DFT results

Formula & Symmetry & Functional & Maximum phonon energy [meV] \\
\hline
tantalum niobium carbide TaNbC$_{2}$ & P4/mmm, no. 123 & r²SCAN & 83 \\
Zr-Cu-Bi compound Zr$_{5}$CuBi$_{3}$ & P6$_{3}$/mcm, no. 193 & PBEsol with spin–orbit coupling & 30 \\
hafnium zirconium nitride HfZr$_{2}$N & Cmc2$_{1}$, no. 36 & r²SCAN & 65 \\
Ni2ZrSb & P63/mmc & r²SCAN & 30 \\
yttrium copper silicide Y$_{3}$Cu$_{4}$Si$_{4}$ & Immm, no. 71 & r²SCAN & 50 \\
B2 HfRu & Pm-3m & PBEsol with spin–orbit coupling & 27 \\
tantalum vanadium silicide Ta$_{2}$V$_{3}$Si & P6$_{3}$/mmc, no. 194 & r²SCAN & 54 \\
Nb-Ru-Al compound NbRu$_{6}$Al$_{5}$ & Immm, no. 71 & r²SCAN & 44 \\